Within r2SCAN, a (113)-oriented surface of platinum thallium silicide Pt₅TlSi (space group P4/mmm) is found to have an E_vac − E_F of 4.89 eV.
The (110) surface of CsCl-type CaPd (space group Pm-3m) was studied in r2SCAN, where its E_vac − E_F equals 3.10 eV.
Within r2SCAN, a (041)-oriented surface of yttrium nickel germanide Y₃Ni₂Ge₃ (space group Cmcm) (spin-restricted) is found to have an E_vac − E_F of 3.14 eV.
Within PBEsol, the (110) surface of Sc6Mg2C (space group Fm-3m) is found to have an E_vac − E_F of 3.45 eV.
Within r2SCAN, the (2-1-11) surface of TaGeSi (space group P3212) is found to have an E_vac − E_F of 4.37 eV.
The (11-23) surface of Sc3MgAg4 (space group R-3m) was studied in r2SCAN, where its E_vac − E_F equals 3.50 eV.
The (110) surface of NbMo (space group Fd-3m) was studied in r2SCAN, where its E_vac − E_F equals 4.46 eV.
A (010)-oriented surface of scandium monocarbide (ScC) (space group Pnma) was studied in r2SCAN, where its E_vac − E_F equals 3.71 eV.
A (010)-oriented surface of zirconium titanium germanide Zr₂Ti₃Ge₄ (space group Pnma) was studied in r2SCAN, where its E_vac − E_F equals 4.79 eV.
A (101̄0)-oriented surface of hcp silver (space group P6₃/mmc) was studied in r2SCAN, where its E_vac − E_F equals 4.38 eV. Measurements on Ag (Fm-3m) find a work function of 4.7 eV (mean of literature values).
A (110)-oriented surface of Tl₂Ru₂O₇ pyrochlore was studied in r2SCAN, where its E_vac − E_F equals 5.31 eV.
A (011)-oriented surface of molybdenum nickel boride (Mo₂NiB₂) (space group Immm) (spin-restricted) was studied in r2SCAN, where its E_vac − E_F equals 4.57 eV.
The (100) surface of Nb3B2 (space group P4/mbm) was studied in PBEsol, where its E_vac − E_F equals 3.94 eV. When Nb3B2 (P4/mbm) is measured, the work function is 3.37 eV (298 K).
A (111)-oriented surface of barium copper antimonide BaCu₂Sb₂ (space group P4/nmm) was studied in r2SCAN, where its E_vac − E_F equals 3.76 eV.
A (001)-oriented surface of Sr-Pd-Sn compound SrPd₅Sn₃ (space group Cmcm) was studied in RPBE, where its E_vac − E_F equals 3.23 eV.
A (331)-oriented surface of Sc-Nb-Ru compound ScNbRu₂ (space group Fm3̄m) was studied in r²SCAN+rVV10, where its E_vac − E_F equals 3.97 eV.
A (110)-oriented surface of tantalum iron silicide TaFeSi₂ (space group Immm) was studied in r2SCAN, where its E_vac − E_F equals 4.59 eV.
Within r2SCAN, the (112) surface of ZrCoAs (space group Pnma) is found to have an E_vac − E_F of 3.96 eV.
Within r²SCAN+rVV10, a (101)-oriented surface of bismuth indium telluride BiIn₄Te₃ (space group I4/mmm) is found to have an E_vac − E_F of 4.40 eV.
The (110) surface of NiPdTe (space group Pnma) (no spin) was studied in PBEsol, where its E_vac − E_F equals 4.69 eV.
A (103)-oriented surface of iridium silicide Ir₃Si (space group I4/mcm) was studied in r2SCAN, where its E_vac − E_F equals 5.03 eV.
Within r2SCAN, the (10-10) surface of InTi4N3 (space group P63/mmc) is found to have an E_vac − E_F of 3.37 eV.
A (112̄0)-oriented surface of SnSb₂Te₃ (space group P3m1) was studied in r²SCAN+rVV10, where its E_vac − E_F equals 4.51 eV.
Within r2SCAN, the (411) surface of AgAl8 (space group I4/mmm) is found to have an E_vac − E_F of 4.21 eV.
Within r2SCAN, a (111)-oriented surface of Sc-Zn-In compound Sc₂Zn₂In (space group P4/mbm) is found to have an E_vac − E_F of 3.81 eV.
The (0001) surface of CaCuSb (space group P63/mmc) was studied in r2SCAN, where its E_vac − E_F equals 1.39 eV.
Within r2SCAN, a (101̄0)-oriented surface of lithium monoboride (LiB) (space group P6₃/mmc) is found to have an E_vac − E_F of 1.98 eV.
The (101) surface of InGe2Sb (space group I-42d) was studied in PBEsol, where its E_vac − E_F equals 4.14 eV.
A (210)-oriented surface of hafnium tantalum nitride HfTaN (space group P4/nmm) was studied in PBEsol, where its E_vac − E_F equals 3.52 eV.
Within r2SCAN, the (0001) surface of hexagonal Mn3Ge (space group P63/mmc) is found to have an E_vac − E_F of 4.20 eV.
Within r2SCAN, a (101)-oriented surface of Sc-Pd-Ga compound ScPdGa (space group Pnma) is found to have an E_vac − E_F of 3.73 eV.
Within r2SCAN, the (11-1) surface of Ni8Si2P (space group C2/m) (no spin) is found to have an E_vac − E_F of 4.65 eV.